DFT results

ilmenite silver antimonate (space group No. 148) | r²SCAN shifted to the HSE06 gap | refractive index extrapolated to infinite wavelength: 2.01 | electronic part of the relative permittivity (εel): 4.02 | refractive index at a wavelength of 589 nm: 2.08 | zero-frequency electronic birefringence Δn(0): 0.003 | birefringence at 589 nm: 0.028 | energy at which direct absorption first reaches 1 per micrometre: 2.44 eV
Cr4OF11 (space group No. 1) | r²SCAN+U shifted to the HSE06 gap | refractive index extrapolated to infinite wavelength: 1.75 | electronic part of the relative permittivity (εel): 3.07 | refractive index at a wavelength of 589 nm: 1.83 | zero-frequency electronic birefringence Δn(0): 0.305 | birefringence at 589 nm: 0.428 | energy at which direct absorption first reaches 1 per micrometre: 3.08 eV